{"compound": "Rh(CH2CHCH2)(CO)2* dissociation into Rh(CH2CHCH2)(CO)* and CO* on Rh(211) with 7.5 preadsorbed NH per nm²", "system": "1.07 nm² cell", "method": "rev-vdW-DF2", "remark": "this method missed its lab check on clean surfaces' barriers; the layer rearranges into a higher form than its reference, and a lower one may exist; an earlier saddle may be higher", "activation barrier from the adsorbed reactant [eV]": 0.12, "energy of the transition state relative to the gas-phase reactant [eV]": -2.08, "energy of the transition state less that on the clean surface, both relative to the gas [eV]": 2.11}
{"compound": "CH2CHCH2* → CH2CHCH* + H* on Ir(100)", "method": "r2SCAN+rVV10//rev-vdW-DF2", "remark": "the same calculation in rev-vdW-DF2 missed its lab check", "activation barrier from the adsorbed reactant [eV]": 0.23}
{"compound": "the reaction AlH3(N(CH3)3)* → AlH3* + N(CH3)3* on Mo(110) precovered with 10.7 O per nm²", "system": "1.12 nm² cell", "method": "RPBE//rev-vdW-DF2", "remark": "the layer rearranges into a higher form than its reference, and a lower one may exist; an adsorbed state may be short-lived; it may split as it lands; the layer has a lower arrangement that the search missed; only an estimate, as no saddle converged; further bonds break past the saddle", "activation barrier from the adsorbed reactant [eV]": 0.83}
{"compound": "reaction CH3OH* → CH3* + OH* on Ru(10-15) precovered with 2.4 Me-amd per nm²", "system": "1.69 nm² cell, Me-amd: N,N'-dimethylacetamidinate", "method": "rev-vdW-DF2", "remark": "this method missed its lab check on clean surfaces' barriers", "activation barrier from the adsorbed reactant [eV]": 1.46, "reverse activation barrier from the separately adsorbed products [eV]": 2.30, "energy of the transition state relative to the gas-phase reactant [eV]": 0.77}